- MgHgS<sub>2</sub> (magnesium mercury sulfide) (space group I-42d), substitutional Br on the S site (Br<sub>S</sub>), 1 in every 16 substituted: N12 (remark: doubtful: it includes the strain energy of another functional's geometry) substitutional energy 0.60 eV
- MoVS<sub>4</sub> (molybdenum vanadium sulfide), neutral S-site vacancy (v<sub>S</sub>) (next to 2 Mo and 1 V) in a sheet, cell size N<sub>atoms</sub> = 36: GGA-PBEsol mean density of states in a window of roughly ±0.4 eV centred on E<sub>F</sub> 0.474 states/eV per atom
- MgZrGa<sub>6</sub> intermetallic (space group P4/mmm), neutral Mg on the Ga site (Mg<sub>Ga</sub>) (site 1 of 2), cell size N<sub>atoms</sub> = 32: GGA-PBEsol mean density of states in a window of roughly ±0.4 eV centred on E<sub>F</sub> 0.367 states/eV per atom
- Ti<sub>2</sub>VGe<sub>2</sub> (titanium vanadium germanide) (space group P4/mbm), (101) slab, 6.2 Å thick film: r²SCAN mean nearest-neighbour distance 2.529 Å, vertical distance between the film's topmost and bottommost nuclei 5.651 Å, smallest interatomic separation 2.470 Å
- 2H-niobium diselenide (space group P6<sub>3</sub>/mmc), substitutional Bi on the Se site (Bi<sub>Se</sub>), 1 in every 36 substituted: BEEF-vdW (remark: doubtful: the cells may differ in a second way, such as a distortion that only some of them made, so their differences needn't come from the stated change) mean density of states in a window of roughly ±0.4 eV centred on E<sub>F</sub> 0.698 states/eV per atom
- RbK4F5 (space group C2/m), (110) surface, 10.8 Å film: GGA-PBEsol ionisation energy 5.39 eV
- W<sub>2</sub>MoN<sub>3</sub> (tungsten molybdenum nitride) (space group P-6m2), (11-20) slab, 4.3 Å thick film: GGA-PBEsol mean density of states in a window of roughly ±0.2 eV centred on E<sub>F</sub> 0.635 states/eV per atom
- Ti4W4C5 (space group R3m), V substituting for Ti (3-fold site), 1 in 8: r²SCAN+SOC mean density of states in a window of roughly ±0.4 eV centred on E<sub>F</sub> 0.457 states/eV per atom
- CaRu<sub>2</sub>As<sub>2</sub> (calcium ruthenium arsenide) (space group I4/mmm), substitutional Sn on the As site (Sn<sub>As</sub>), 1 in every 10 substituted: GGA-PBEsol mean density of states in a window of roughly ±0.4 eV centred on E<sub>F</sub> 0.379 states/eV per atom
- FeO<sub>6</sub>Sb<sub>2</sub> (100) (space group P4<sub>2</sub>/mnm), 9.4 Å thick film: DFT-LDA mean density of states in a window of roughly ±0.2 eV centred on E<sub>F</sub> 0.303 states/eV per atom, maximum local spin moment 3.673 μB
- AsGaInSb (110) (space group P222<sub>1</sub>), 4.3 Å thick film: PBEsol+D3(BJ) calculated band gap 1.29 eV
- Sn<sub>2</sub>HfF<sub>8</sub> (tin hafnium fluoride) (space group C2/m): rVV10 (remark: without LO-TO splitting) maximum zone-center phonon frequency (no LO-TO splitting) 576 cm-1
- Ru2NiCu (space group P2/m), neutral Ni-on-Cu antisite, 32-atom cell, from the pure elements: MACE-MPA-0 (machine-learned potential) defect formation energy -0.36 eV
- AgGa3Al (space group P63mc), (10-10) surface, 10.2 Å film: WC (remark: doubtful: it includes the strain energy of another functional's geometry) surface energy σ 0.80 J m⁻²
- Ni4ZnAl (space group C2/m): r²SCAN smallest interatomic separation 2.469 Å
- Ca2Pd4Ga3Sb (space group P-4m2), neutral Pd vacancy (site 2 of 3), 30-atom cell: GGA-PBEsol mean density of states in a window of roughly ±0.4 eV centred on E<sub>F</sub> 0.445 states/eV per atom